fluorinated bixbyite Y2O3(111), with 3.1 bridging F per nm², surface O atom (bonded to 3 Y, and to Mo of the adsorbate; 0.2 Å below the adsorbate-free surface's top heavy atom) beside reacted MoO2Cl2 (split into ClMoO2 (on O and Y) and Cl (on Y)), coverage 0.52 per nm²
functional: r2SCAN+rVV10
remark: other products may be lower
shortest bond length O-Y: 2.40 Å
longest bond length O-Y: 2.78 Å
bond length O-Mo (to the adsorbate): 1.82 Å